Simulation summary

DFT-PBEsol gives MgBe5NiO8 (space group Immm) a m_e* of 0.86 m0. DFT-PBEsol gives Mg3BeGe4P8 (space group C2) a calculated E_gap of 0.96 eV.